Calculated properties

Within r²SCAN+rVV10, a free-standing (111) film of 5 cation layers cut from monoclinic (P21/c) Hf0.5Zr0.5O2 (Hf and Zr in alternate planes, in-plane lattice relaxed, with areas as cut, bare) (remark: not checked against measurements) is found to have a vertical distance from cation layer 1 to cation layer 2, counted from the surface and averaged over the upper and lower faces of 2.846 Å and a vertical distance from cation layer 2 to cation layer 3, counted from the surface and averaged over the upper and lower faces of 2.865 Å.
Within r²SCAN+rVV10, a free-standing (110) film of 12 cation layers cut from tetragonal (P42/nmc) ZrO2 (indexed on a 3.6 × 3.6 × 5.2 Å cell, bare) (remark: not checked against measurements; it may have no barrier to the lower form; only metastable) is found to have a vertical distance from cation layer 1 to cation layer 2, counted from the surface and averaged over the upper and lower faces of 2.670 Å, a vertical distance from cation layer 2 to cation layer 3, counted from the surface and averaged over the upper and lower faces of 2.586 Å, a vertical distance from cation layer 3 to cation layer 4, counted from the surface and averaged over the upper and lower faces of 2.565 Å, a vertical distance from cation layer 4 to cation layer 5, counted from the surface and averaged over the upper and lower faces of 2.554 Å, a vertical distance from cation layer 5 to cation layer 6, counted from the surface and averaged over the upper and lower faces of 2.546 Å and a vertical distance from cation layer 6 to cation layer 7, counted from the surface and averaged over the upper and lower faces of 2.544 Å.